Crystal & Symmetry & Functional & Magnetic moment [μB per atom] \\
\hline
KCuGaF$_{6}$ & P$\bar{4}$2$_{1}$m & HSE06+D3 & 0.00 \\
Na$_{3}$Cu$_{4}$O$_{8}$ & P$\bar{1}$ & r2SCAN meta-GGA & 0.07 \\
RbMnTaS$_{4}$ & Ama2 & r²SCAN+rVV10 & 0.00 \\
Cr$_{3}$AlB$_{2}$ & Pmmm & r2SCAN meta-GGA & 0.21 \\
Cs$_{2}$ZrWN$_{4}$ & I$\bar{4}$ & GGA-PBE & 0.00 \\
TlPt$_{2}$Se$_{3}$ & P$\bar{3}$m1 & HSE06+D3 & 0.00 \\
YCu$_{4}$In & F$\bar{4}$3m & r2SCAN meta-GGA & 0.00 \\
Tl$_{2}$WO$_{4}$ & I$\bar{4}$2d & GGA-PBE & 0.00 \\